DFT results

r2SCAN meta-GGA gives ZrHfCrSe (space group Amm2) (1 + 1 superlattice) (remark: doubtful: a missing or small moment may come from starting with too little spin, or none) a Cr–neighbour distance averaged over the 10 closest atoms of 2.871 Å.